Calculated properties

With TPSS, we obtain for Sn6Pb5Si5 (space group P3m1) (remark: doubtful: it includes the strain energy of another functional's geometry) a formation energy of 0.36 eV/atom. Calculations on Mn2IrCo2PdAl2 (space group Imma) with optPBE-vdW (remark: doubtful: it includes the strain energy of another functional's geometry) yield a formation energy of -0.40 eV/atom. Calculations on trigonal intermetallic PtIrNi (space group P3m1, No. 156) with r2SCAN yield a formation energy of 0.06 eV/atom. Calculations on BaZn2Si (space group P63/mmc) with r2SCAN yield a formation energy of -0.20 eV/atom. Calculations on hexagonal calcium mercury germanide (CaHgGe) (space group P63/mmc, No. 194) with SCAN (remark: doubtful: it includes the strain energy of another functional's geometry) yield a formation energy of -0.60 eV/atom. Calculations on monoclinic Al2 As2 O1 Rb2 (space group C2/m, No. 12) with MACE-MPA-0 (machine-learned potential) yield a formation energy of -1.11 eV/atom. With PBEsol, we obtain for orthorhombic barium gold oxide (BaAuO2) (space group Cmmm, No. 65) a formation energy of -1.45 eV/atom. With MACE-MPA-0 (machine-learned potential), we obtain for trigonal Ba1 Ge1 Ir1 O6 (space group P312, No. 149) a formation energy of -1.71 eV/atom. Calculations on hexagonal rubidium lithium molybdate (RbLiMoO4) (space group P63, No. 173) with r2SCAN yield a formation energy of -2.31 eV/atom. Calculations on monoclinic Ge1 S2 Se2 W1 (space group C2/m, No. 12) with PET-OMat-S (machine-learned potential) (remark: doubtful: it includes the strain energy of another functional's geometry) yield a formation energy of -0.29 eV/atom. Calculations on rhombohedral Ba1 F1 Si1 (space group R-3m, No. 166) with r2SCAN yield a formation energy of -2.25 eV/atom. Calculations on monoclinic thallium copper zirconium selenide (Tl2Cu2ZrSe4) (space group C2/m, No. 12) with PBEsol yield a formation energy of -0.66 eV/atom. With r2SCAN+D4, we obtain for C14H14Cl2N2OZn (space group P-1) (remark: doubtful: it includes the strain energy of another functional's geometry) a formation energy of -0.25 eV/atom. Calculations on MgHg3SeTe3 (space group P3m1) with PET-MAD-S 1.6 (machine-learned potential) yield a formation energy of -0.43 eV/atom. Calculations on cubic cesium vanadium iodide (CsVI6) (space group F-43m, No. 216) with r2SCAN yield a formation energy of -0.86 eV/atom. Calculations on cubic intermetallic HfMnAuRh (space group F-43m, No. 216) with LAK (remark: doubtful: it includes the strain energy of another functional's geometry) yield a formation energy of -0.50 eV/atom. Calculations on Mo2WMn6Si3 (space group C2/m) with AM05 (remark: doubtful: it includes the strain energy of another functional's geometry) yield a formation energy of -0.35 eV/atom. Calculations on rhombohedral Cd1 Se2 Sn4 Te3 (space group R3m, No. 160) with PBEsol yield a formation energy of -0.34 eV/atom. Calculations on rhombohedral Ga5 In2 P4 Sb3 (space group R3m, No. 160) with r2SCAN yield a formation energy of -0.23 eV/atom. Calculations on tetragonal intermetallic NbCo8 (space group I4/mmm, No. 139) with r2SCAN yield a formation energy of 0.03 eV/atom. With r2SCAN+rVV10, we obtain for rhombohedral C5 Ge2 Si7 (space group R3m, No. 160) a formation energy of 0.06 eV/atom. With r2SCAN+D3(BJ), we obtain for tetragonal tantalum niobium sulfide (TaNbS) (space group P4mm, No. 99) a formation energy of -0.79 eV/atom. With AM05, we obtain for Ru2NiAgAl6 (space group Amm2) (remark: doubtful: it includes the strain energy of another functional's geometry) a formation energy of -0.46 eV/atom. With SevenNet-l3i5 (machine-learned potential), we obtain for orthorhombic intermetallic Sr2RhZn (space group Amm2, No. 38) a formation energy of -0.32 eV/atom.